Calculated properties

* diffusion of the Si self-interstitial along the coincidence interface of tetragonal MoSi2(110) with Si-terminated 3C-SiC(111), 4:9 lattice match, 0.1° rotation, strains of -2% and -2.3% in SiC: GGA-PBEsol (remark: the same calculation in r2SCAN missed its lab check; an idealized interface) ΔE_seg (reference: same defect in bulk MoSi2, negative = segregation favored) -3.11 eV
* diffusion of the Si vacancy along the coincidence interface of tetragonal MoSi2(110) with Ti(0001), matched at 4:9 surface cells, rotated by 0.1°, Ti strained by 2.8% and 2.5%: GGA-PBEsol (remark: the same calculation in r2SCAN missed its lab check; an idealized interface) ΔE_seg (reference: same defect in bulk MoSi2, negative = segregation favored) -1.68 eV
* diffusion of the Si self-interstitial along the coincidence interface of tetragonal MoSi2(110) with β-Si3N4(0001), 3:1 lattice match, 29.9° rotation, strains of 3.1% and 2.8% in Si3N4: GGA-PBEsol (remark: the same calculation in r2SCAN missed its lab check; an idealized interface) ΔE_seg (reference: same defect in bulk MoSi2, negative = segregation favored) -6.12 eV
* diffusion of the Si self-interstitial along the coincidence interface of tetragonal MoSi2(110) with N-terminated TiN(111), matched at 4:9 surface cells, rotated by 0.1°, TiN strained by 0.9% and 0.6%: r²SCAN (remark: this method missed its lab check; an idealized interface) ΔE_seg (reference: same defect in bulk MoSi2, negative = segregation favored) -5.92 eV
* diffusion of the Mo self-interstitial along the coincidence interface of tetragonal MoSi2(110) with N-terminated WC-type TaN(0001), 4:9 lattice match, 0.1° rotation, strains of 2.8% and 2.5% in TaN: GGA-PBEsol (remark: the same calculation in r2SCAN missed its lab check; an idealized interface; not relaxed in its magnetic state) ΔE_seg (reference: same defect in bulk MoSi2, negative = segregation favored) -8.77 eV
* diffusion of the Si self-interstitial along the coincidence interface of tetragonal MoSi2(110) with N-terminated wurtzite AlN(000-1), 4:9 lattice match, 0.1° rotation, strains of -2.8% and -3.1% in AlN: r²SCAN (remark: this method missed its lab check; an idealized interface) ΔE_seg (reference: same defect in bulk MoSi2, negative = segregation favored) -5.61 eV
* diffusion of the Si vacancy along the (103)[010] symmetric tilt grain boundary in C11b MoSi2: GGA-PBEsol (remark: not checked against measurements) ΔE_seg (reference: same defect in bulk MoSi2, negative = segregation favored) -1.86 eV
* diffusion of the Mo vacancy along the coincidence interface of tetragonal MoSi2(110) with bcc Ta(110), 3:7 coincidence cell, rotation angle 24.7°, Ta strained by 1.4% and -3.1%: GGA-PBEsol (remark: the same calculation in r2SCAN missed its lab check; an idealized interface) ΔE_seg (reference: same defect in bulk MoSi2, negative = segregation favored) -1.03 eV
* diffusion of the Mo vacancy along the coincidence interface of tetragonal MoSi2(110) with Ru(0001), matched at 7:19 surface cells, rotated by 4.2°, Ru strained by 1.6% and 1.3%: r²SCAN (remark: this method missed its lab check; an idealized interface) ΔE_seg (reference: same defect in bulk MoSi2, negative = segregation favored) -1.74 eV